DFT results

Formula, Case, Theory, Remark, Result
gas-phase reaction of CpNi(η³-C3H5) with BH3 to give CpNiH and BH2CH2CHCH2, -, ωB97X-D3(BJ), -, "transition-state entropy at 298 K and 1 bar (relative to the separated reactants, singlet path, step 1 of 2) -137.6 J/(mol K); zero-point contribution to the transition-state enthalpy (relative to the separated reactants, singlet path, step 1 of 2) 7.6 kJ/mol"
bimolecular oxidative-addition reaction between MoI4(g) and SiH4(g) producing MoH(SiH3)I4(g), -, ωB97X-D3(BJ), -, "transition-state entropy at 298 K and 1 bar (relative to the separated reactants, singlet path) -147.1 J/(mol K); zero-point contribution to the transition-state enthalpy (relative to the separated reactants, singlet path) 6.1 kJ/mol"
gas-phase reaction Ru(cyclo[CHCHCHCHN])(EtCp) + Si(NH2)4 → Ru(EtCp)(NH2) + Si(NH2)3(cyclo[NCHCHCHCH]), second reactant: a molecular model of an amino group; surface modeled: silicon nitride, ωB97X-D3(BJ), -, "transition-state entropy at 298 K and 1 bar (relative to the separated reactants, singlet path, step 2 of 2) -194.7 J/(mol K); zero-point contribution to the transition-state enthalpy (relative to the separated reactants, singlet path, step 2 of 2) 6.6 kJ/mol"
metathesis reaction HfI4 + Al(CH3)3 → Hf(CH3)I3 + Al(CH3)2I in the gas phase, -, ωB97X-D3(BJ), -, "transition-state entropy at 298 K and 1 bar (relative to the separated reactants, singlet path, step 2 of 2) -170.5 J/(mol K); zero-point contribution to the transition-state enthalpy (relative to the separated reactants, singlet path, step 2 of 2) 3.7 kJ/mol"
gas-phase ligand exchange IrCp(CO)2 + AlH3 → IrH(CO)2 + AlH2Cp, -, ωB97X-D3(BJ), -, "transition-state entropy at 298 K and 1 bar (relative to the separated reactants, singlet path, step 1 of 2) -154.3 J/(mol K); zero-point contribution to the transition-state enthalpy (relative to the separated reactants, singlet path, step 1 of 2) 4.0 kJ/mol"
the gas-phase ligand exchange Mo(N(CH3)2)4 + BH3 → MoH(N(CH3)2)3 + BH2N(CH3)2, -, ωB97X-D3(BJ), -, "transition-state entropy at 298 K and 1 bar (relative to the separated reactants, singlet path, step 2 of 2) -146.9 J/(mol K); zero-point contribution to the transition-state enthalpy (relative to the separated reactants, singlet path, step 2 of 2) 14.3 kJ/mol"
the gas-phase oxidative addition MoCp(CO)(NO) + H2 → MoH2Cp(CO)(NO), -, ωB97X-D3(BJ) (ωB97X-V for some structures), -, "transition-state entropy at 298 K and 1 bar (relative to the separated reactants, quintet path, step 1 of 2) -81.9 J/(mol K); zero-point contribution to the transition-state enthalpy (relative to the separated reactants, quintet path, step 1 of 2) 0.9 kJ/mol"
metathesis reaction NbCl5 + Al(C2H5)3 → Nb(C2H5)Cl4 + Al(C2H5)2Cl in the gas phase, -, ωB97X-D3(BJ), -, "transition-state entropy at 298 K and 1 bar (relative to the separated reactants, singlet path, step 2 of 2) -197.1 J/(mol K); zero-point contribution to the transition-state enthalpy (relative to the separated reactants, singlet path, step 2 of 2) 7.7 kJ/mol"
bimolecular oxidative-addition reaction between MoCl4(g) and N2H4(g) producing Mo(NH2)2Cl4(g), -, ωB97X-D3(BJ), -, "transition-state entropy at 298 K and 1 bar (relative to the separated reactants, triplet path, step 2 of 2) -174.0 J/(mol K); zero-point contribution to the transition-state enthalpy (relative to the separated reactants, triplet path, step 2 of 2) -1.4 kJ/mol"
gas-phase formation of Rh(SiH3)(CO)2 and SiH3CH2CHCH2 from Rh(CH2CHCH2)(CO)2 and Si2H6 by silylation, -, ωB97X-D3(BJ), -, "transition-state entropy at 298 K and 1 bar (relative to the separated reactants, singlet path, step 2 of 2) -178.5 J/(mol K); zero-point contribution to the transition-state enthalpy (relative to the separated reactants, singlet path, step 2 of 2) 9.8 kJ/mol"
the gas-phase ligand exchange RhCl3 + BH3 → RhHCl2 + BH2Cl, -, ωB97X-D3(BJ), a ground state's spin is unsure, "transition-state entropy at 298 K and 1 bar (relative to the separated reactants, singlet path, step 1 of 2) -164.6 J/(mol K); zero-point contribution to the transition-state enthalpy (relative to the separated reactants, singlet path, step 1 of 2) 12.6 kJ/mol"
gas-phase ligand exchange Ru(Me-amd)2(CO)2 + AlH3 → RuH(Me-amd)(CO)2 + AlH2(Me-amd), "Me-amd: N,N'-dimethylacetamidinate", ωB97X-D3(BJ), -, "transition-state entropy at 298 K and 1 bar (relative to the separated reactants, singlet path, step 1 of 2) -188.8 J/(mol K); zero-point contribution to the transition-state enthalpy (relative to the separated reactants, singlet path, step 1 of 2) 13.3 kJ/mol"
gas-phase oxidative addition Ir(EtCp) + CH4 → IrH(EtCp)(CH3), -, ωB97X-D3(BJ), -, "transition-state entropy at 298 K and 1 bar (relative to the separated reactants, triplet path, step 2 of 2) -138.0 J/(mol K); zero-point contribution to the transition-state enthalpy (relative to the separated reactants, triplet path, step 2 of 2) -3.7 kJ/mol"
metathesis reaction RhF6 + AlCl3 → RhClF5 + AlCl2F in the gas phase, -, ωB97X-D3(BJ), -, "transition-state entropy at 298 K and 1 bar (relative to the separated reactants, quartet path, step 2 of 2) -153.3 J/(mol K); zero-point contribution to the transition-state enthalpy (relative to the separated reactants, quartet path, step 2 of 2) 1.8 kJ/mol"
vapor-phase conversion of CuCl and N2O to CuOCl and N2 via oxygen transfer, -, ωB97X-D3(BJ), -, "transition-state entropy at 298 K and 1 bar (relative to the separated reactants, triplet path, step 1 of 2) -123.0 J/(mol K); zero-point contribution to the transition-state enthalpy (relative to the separated reactants, triplet path, step 1 of 2) -2.6 kJ/mol"
gas-phase reaction Ru(C2H5)Cp(CO)2 + SiCl(OSiH3)3 → RuCpCl(CO)2 + Si(OSiH3)3(CH2CH3), second reactant: a molecular model of a chloride; surface modeled: silica, ωB97X-D3(BJ), -, "transition-state entropy at 298 K and 1 bar (relative to the separated reactants, singlet path, step 2 of 2) -233.5 J/(mol K); zero-point contribution to the transition-state enthalpy (relative to the separated reactants, singlet path, step 2 of 2) 2.4 kJ/mol"
gas-phase ligand exchange Pt(CH3)3Cp + AlH3 → PtH(CH3)2Cp + AlH2(CH3), -, ωB97X-D3(BJ), -, "transition-state entropy at 298 K and 1 bar (relative to the separated reactants, singlet path, step 2 of 2) -176.0 J/(mol K); zero-point contribution to the transition-state enthalpy (relative to the separated reactants, singlet path, step 2 of 2) 11.8 kJ/mol"
metathesis reaction Rh(CH2CHCH2)3 + AlH(CH3)2 → RhH(CH2CHCH2)2 + Al(CH2CHCH2)(CH3)2 in the gas phase, -, ωB97X-D3(BJ), -, "transition-state entropy at 298 K and 1 bar (relative to the separated reactants, singlet path, step 2 of 2) -172.7 J/(mol K); zero-point contribution to the transition-state enthalpy (relative to the separated reactants, singlet path, step 2 of 2) 4.2 kJ/mol"
bimolecular oxidative-addition reaction between Rh(CH2CHCH2)(CO)2(g) and H2(g) producing RhH2(CH2CHCH2)(CO)2(g), -, ωB97X-D3(BJ), -, "transition-state entropy at 298 K and 1 bar (relative to the separated reactants, singlet path, step 2 of 2) -115.9 J/(mol K); zero-point contribution to the transition-state enthalpy (relative to the separated reactants, singlet path, step 2 of 2) 10.7 kJ/mol"
the gas-phase insertion MoO2Br2 + SiH2 → MoO2(SiH2Br)Br, -, ωB97X-D3(BJ), -, "transition-state entropy at 298 K and 1 bar (relative to the separated reactants, singlet path, step 2 of 2) -170.1 J/(mol K); zero-point contribution to the transition-state enthalpy (relative to the separated reactants, singlet path, step 2 of 2) 14.5 kJ/mol"
the gas-phase addition MoOF4 + BH3 → MoH(BH2O)F4, -, ωB97X-D3(BJ), -, "transition-state entropy at 298 K and 1 bar (relative to the separated reactants, singlet path, step 2 of 2) -131.9 J/(mol K); zero-point contribution to the transition-state enthalpy (relative to the separated reactants, singlet path, step 2 of 2) 10.7 kJ/mol"
the gas-phase ligand exchange NiCp2 + Al(CH3)3 → Ni(CH3)Cp + Al(CH3)2Cp, -, ωB97X-D3(BJ), -, "transition-state entropy at 298 K and 1 bar (relative to the separated reactants, triplet path, step 1 of 2) -179.5 J/(mol K); zero-point contribution to the transition-state enthalpy (relative to the separated reactants, triplet path, step 1 of 2) 6.6 kJ/mol"
the gas-phase addition MoO2Cl2 + NH3 → Mo(NH2O)(OH)Cl2, -, ωB97X-D3(BJ), spin-contaminated, "transition-state entropy at 298 K and 1 bar (relative to the separated reactants, singlet path, step 2 of 2) -139.8 J/(mol K); zero-point contribution to the transition-state enthalpy (relative to the separated reactants, singlet path, step 2 of 2) 2.6 kJ/mol"
the gas-phase abstraction NiCl2 + CH3 → NiCl + CH3Cl, -, ωB97X-D3(BJ), -, "transition-state entropy at 298 K and 1 bar (relative to the separated reactants, doublet path, step 1 of 2) -132.5 J/(mol K); zero-point contribution to the transition-state enthalpy (relative to the separated reactants, doublet path, step 1 of 2) 16.4 kJ/mol"
the gas-phase addition WO2Cl2 + BH3 → WH(O)(BH2O)Cl2, -, ωB97X-D3(BJ), -, "transition-state entropy at 298 K and 1 bar (relative to the separated reactants, singlet path, step 2 of 2) -142.7 J/(mol K); zero-point contribution to the transition-state enthalpy (relative to the separated reactants, singlet path, step 2 of 2) 10.3 kJ/mol"
abstraction reaction RhCl(CO)2 + H → Rh(CO)2 + HCl in the gas phase, -, ωB97X-D3(BJ), -, "transition-state entropy at 298 K and 1 bar (relative to the separated reactants, doublet path) -75.1 J/(mol K); zero-point contribution to the transition-state enthalpy (relative to the separated reactants, doublet path) 11.7 kJ/mol"
the gas-phase oxidative addition WCp2 + CH4 → WH(CH3)Cp2, -, ωB97X-D3(BJ), -, "transition-state entropy at 298 K and 1 bar (relative to the separated reactants, singlet path, step 2 of 2) -169.5 J/(mol K); zero-point contribution to the transition-state enthalpy (relative to the separated reactants, singlet path, step 2 of 2) 5.6 kJ/mol"
gas-phase insertion MoH2Cp2 + SiF2 → MoH(SiHF2)Cp2, -, ωB97X-D3(BJ), -, "transition-state entropy at 298 K and 1 bar (relative to the separated reactants, singlet path) -165.1 J/(mol K); zero-point contribution to the transition-state enthalpy (relative to the separated reactants, singlet path) 1.1 kJ/mol"
gas-phase silylation Rh(hfac)(CO)2 + SiH4 → Rh(SiH3)(CO)2 + Hhfac, "Hhfac: hexafluoroacetylacetone (enol), hfac: hexafluoroacetylacetonate", ωB97X-D3(BJ), -, "transition-state entropy at 298 K and 1 bar (relative to the separated reactants, singlet path) -122.5 J/(mol K); zero-point contribution to the transition-state enthalpy (relative to the separated reactants, singlet path) -1.3 kJ/mol"
metathesis reaction TiI4 + Al(CH3)3 → Ti(CH3)I3 + Al(CH3)2I in the gas phase, -, ωB97X-D3(BJ), -, "transition-state entropy at 298 K and 1 bar (relative to the separated reactants, singlet path, step 1 of 2) -172.7 J/(mol K); zero-point contribution to the transition-state enthalpy (relative to the separated reactants, singlet path, step 1 of 2) 4.8 kJ/mol"
metathesis reaction NbF5 + Al(CH3)3 → Nb(CH3)F4 + Al(CH3)2F in the gas phase, -, ωB97X-D3(BJ), -, "transition-state entropy at 298 K and 1 bar (relative to the separated reactants, singlet path, step 2 of 2) -177.7 J/(mol K); zero-point contribution to the transition-state enthalpy (relative to the separated reactants, singlet path, step 2 of 2) 7.1 kJ/mol"
the gas-phase reaction HfI4 + HOSiH2OSiH2OH → Hf(OSiH2OSiH2OH)I3 + HI, path: proton relay through the neighboring OH; second reactant: a molecular model of a pair of neighbouring silanols; surface modeled: silica, ωB97X-D3(BJ), -, "transition-state entropy at 298 K and 1 bar (relative to the separated reactants, singlet path, step 2 of 2) -190.3 J/(mol K); zero-point contribution to the transition-state enthalpy (relative to the separated reactants, singlet path, step 2 of 2) -9.9 kJ/mol"